We ran transition-state theory on r2SCAN+rVV10 (no better than guessing on published processes) on the initial uptake of (cyclopentadienyl)trimethoxohafnium with no inhibitor on amorphous Si3N4 surface with 4.3 NH2 and 4.3 NH groups per nm², as against an amorphous SiO2 surface with 4.1 OH groups per nm² (10 Pa precursor partial pressure) (remark: this method missed its lab check on sticking probabilities; first steps on ideal surfaces, not a film's selectivity; one patch of a glass that a learned potential made; the slab has a lower form; this approach missed its lab check on selectivity) and found that its log10[uptake rate on Si3N4 / uptake rate on SiO2] at 150 °C is -3.4, its log10[uptake rate on Si3N4 / uptake rate on SiO2] at 250 °C is -3.9 and its log10[uptake rate on Si3N4 / uptake rate on SiO2] at 350 °C is -4.0.